Q: What does PBEsol on HSE06 geometries give for H_{i}-Sr_{Hf} in ferroelectric orthorhombic HfO2 (charge 0, spin 1/2, about C1 symmetry, nucleus: Hf with 7 O at 2.02 to 2.24 Å, 3.1 Å from the atom with the most spin) (remark: this charge is never the stable one; the electron may be partly the host's own)?
A: The N↑ − N↓ in the atom's Voronoi cell is -0.004 electrons.

Q: What does r2SCAN on HSE06 geometries give for F_{i}-Cl_{C} in 4H-SiC in P63mc, hexagonal (4H polytype, charge -1, spin 1/2, on the hexagonal site of C, about C1 symmetry, nucleus: Cl with 3 Si at 2.03 to 2.53 Å and 1 F at 2.20 Å, part of the defect, 2.53 Å from the atom with the most spin)?
A: The N↑ − N↓ in the atom's Voronoi cell is 0.023 electrons.